Simulation summary

the gas-phase ligand exchange Ga(C2H5)3 + SiCl(CH3)3 → Ga(C2H5)2Cl + Si(CH2CH3)(CH3)3 was studied in ωB97X-D3(BJ), where its new Ga–Cl bond length in the first product equals 2.17 angstrom, its Mayer bond order of the new Ga-Cl bond in the first product equals 1.03, its Hirshfeld atomic charge of gallium in product 1 equals 0.51 e, its distance between the newly bonded Si and C atoms in the second product equals 1.88 angstrom, its Mayer bond index for the Si-C bond formed in the second product equals 1.07 and its Hirshfeld charge on Si in the second product equals 0.38 e.